Calculated properties

TiSnS₄ (titanium tin sulfide) (P3m1), -1% equibiaxial strain in (0001) / r²SCAN+D3(BJ) / lowest optical-branch frequency at the BZ center (negative for an imaginary mode) 26.72 cm⁻¹
Sc₂CCl₂ (R-3m) / rVV10 (remark: doubtful: it relaxed to a cell whose proportions differ from the given one's by over 8%) / calculated energy band gap 0.87 eV
Ti₂GaN (titanium gallium nitride) (P6₃/mmc), lattice fixed to that of Ti₂AlN / HISS / density of states within about 0.2 eV of the Fermi energy 0.294 states/eV per atom
Ruddlesden-Popper ZrBa₂O₄, under 3 GPa pressure / B3LYP / calculated energy band gap 5.01 eV
Mg-Rh-Cu-Ga compound MgRhCuGa (Pmmm) / DFT (PBEsol) / bulk modulus B 136 GPa
Cd2SnSe2Te (C2/m) / HSE06 hybrid DFT / calculated energy band gap 0.00 eV
BaZnGe (P63/mmc), +1.6% biaxial strain in the (0001) plane / HSE06 hybrid DFT / density of states within about 0.2 eV of the Fermi energy 0.082 states/eV per atom / strain energy per atom 4.413 meV/atom / average in-plane stress (tensile positive) 1.573 GPa
SnMnCu₂OSe₃ (Cm) / DFT (PBEsol) / longitudinal wave velocity of the polycrystalline aggregate 4.062 km/s / vt (polycrystal) 1.757 km/s / θD from elastic constants 218.5 K
Mg₄ZnSe₅ (magnesium zinc selenide) (R3m), under uniaxial strain of +3% in the [1-100] direction / DFT (PBEsol) / volume 25.6 Å³ per atom
Mg-Y-Sc-Pd compound MgYScPd₂ (I-4m2) / r2SCAN meta-GGA (remark: without LO-TO splitting) / highest-frequency Γ mode without LO–TO splitting 327 cm⁻¹
In₂V₃TiHf₂C₂ (Fmmm) / r2SCAN meta-GGA / calculated energy band gap 0.00 eV
SrBiSbSnO₆ (R3) / MACE-MPA-0 (machine-learned potential) (remark: doubtful: the cell is unstable against strain in DFT) / Voigt–Reuss–Hill shear modulus 8.76 GPa / Hill-averaged Young's modulus 23.87 GPa / elastic stiffness c11 89.60 GPa / elastic stiffness c12 59.80 GPa / elastic stiffness c13 0.52 GPa / elastic stiffness c33 29.27 GPa